* Pd-Au-Ni-Sn compound PdAuNiSn2 [#156]: DFT-PBEsol energy of formation -0.29 eV per atom
* hafnium palladium silicide HfPdSi [#157], neutral Pd antisite on the Si site (Pd_Si) (next to 3 Hf and 6 Pd), 27-atom supercell, referenced to the pure elements: DFT-r2SCAN defect formation energy 0.92 eV
* Zr-Zn-Ga compound Zr5Zn4Ga [#123]: DFT-r2SCAN density of states within about 0.2 eV of the Fermi level 0.604 states/eV per atom
* Hf4S2Se5Te [#6], Bi substitutional on Se (Bi_Se) (site 4 of 5), sublattice concentration 1/20: SevenNet-0+D3(BJ) (machine-learned potential) substitution energy 2.27 eV
* Nb-Mo compound Nb7Mo [#123], neutral Nb vacancy defect (Vac_Nb) (site 3 of 4), periodic cell with 32 atoms: r2SCAN+SOC density of states within about 0.4 eV of the Fermi level 1.174 states/eV per atom
* (10-10)-oriented BaMnP2Se8 surface [#147], 10.5 Å thick film: DFT-PBEsol calculated band gap 0.33 eV
* CdCr2H4K2O10 [#2]: N12 (remark: doubtful: it includes the strain energy of another functional's geometry) energy of formation -1.53 eV per atom
* ZrTiPd2 [P4/mmm], (110) surface, 6.5 Å film: DFT-HSE06 work function 3.82 eV
* Ca3Ag3AsSb2 [P-62m]: DFT-PBEsol calculated band gap 0.00 eV
* CdHg4SSe4 [#44], neutral native S interstitial (S_i), periodic cell with 30 atoms: DFT-r2SCAN largest shift of a host atom 1.140 Å
* Mg3GaAlN4 [Cc], In substituting for Al, 1 in 4: DFT-r2SCAN substitution energy 3.82 eV
* Ca-Pd-Au compound Ca4Pd2Au [#166], neutral Pd vacancy defect (Vac_Pd), 28-atom supercell, referenced to the pure elements: DFT-r2SCAN defect formation energy 1.60 eV
* Ta-Mo compound Ta5Mo4 [#164], vanadium substitutional on Ta (site 3 of 3), sublattice concentration 1/20: DFT-r2SCAN substitution energy 0.20 eV
* cesium sodium lead fluoride CsNaPbF6 [#149]: evGW0@r2SCAN calculated widest gap near the Fermi level 8.412 eV, calculated gap between filled and empty levels 8.412 eV
* AlAsGaSb [#8]: DFT-PBEsol (remark: without LO-TO splitting) top optical phonon 261 cm⁻¹
* chalcopyrite magnesium silicon arsenide, Cu substitutional on Si (Cu_Si), sublattice concentration 1/10: MACE-MPA-0 (machine-learned potential) substitution energy 1.47 eV
* yttrium cobalt nickel telluride Y6CoNiTe2 [#6]: HSE12s volume 26.2 Å³ per atom
* Mg-Zr-Cu compound Mg3ZrCu4 [#166], (10-10) facet, 6.4 Å thick film: DFT (LDA) density of states within about 0.2 eV of the Fermi level 0.554 states/eV per atom
* B2LaO6Sc [#148], Sr substitutional on La (Sr_La), sublattice concentration 1/4: DFT-r2SCAN substitution energy 4.00 eV
* BaCdPbSrTe4 [#2]: DFT-r2SCAN volume 36.5 Å³ per atom
* Ti-Cu-Al compound Ti2Cu3Al [#194], (10-10) facet, 8.5 Å thick film: EAM (force field) surface energy 1.55 J/m²
* In7P6As [Imm2], Ge substituting for P (site 3 of 3), 1 in 12: PBEsol+D3(BJ) (remark: doubtful: it includes the strain energy of another functional's geometry) substitution energy 1.30 eV
* (11-20)-oriented NiAs-type IrSb surface, 12.0 Å thick film: DFT-PBEsol work function 4.90 eV
* Sc-Zr-Co compound ScZr2Co [#62], (100) facet, 6.2 Å thick film: DFT-HSE06 work function 3.45 eV
* Mg-Ir-In compound MgIr2In [#225], (110) facet, 8.9 Å thick film: optB88-vdW (remark: doubtful: it includes the strain energy of another functional's geometry) surface energy 1.87 J/m²
* potassium manganese sulfide K2Mn3S4 [#13]: DFT-r2SCAN (remark: not the ground state) largest spin moment on one atom 4.391 μB
* AsB5N4 [#44]: GFN1-xTB (tight binding) density of states within about 0.4 eV of the Fermi level 0.000 states/eV per atom
* MgY2HfO6 [R3], S substituting for O (site 1 of 2), 1 in 24: rMS-RPBEl (remark: doubtful: it includes the strain energy of another functional's geometry) substitution energy 3.92 eV
* Ca-Mg-Y-Zn compound CaMgYZn [#99], (110) facet, 12.6 Å thick film: DFT-r2SCAN density of states within about 0.2 eV of the Fermi level 0.891 states/eV per atom
* sodium indium bismuth iodide Na2InBiI6 [#146], neutral Na vacancy defect (Vac_Na) (site 2 of 2), periodic cell with 40 atoms: DFT-PBEsol calculated widest gap near the Fermi level 1.101 eV, calculated gap between filled and empty levels 0.000 eV
* Y-Rh-Au compound Y2Rh2Au [#127], (100) facet, 10.7 Å thick film: DFT-r2SCAN density of states within about 0.2 eV of the Fermi level 0.531 states/eV per atom
* Sc4Rh2Ga [R-3m], Zn substituting for Ga, 1 in 4: DFT (LDA) density of states within about 0.4 eV of the Fermi level 0.719 states/eV per atom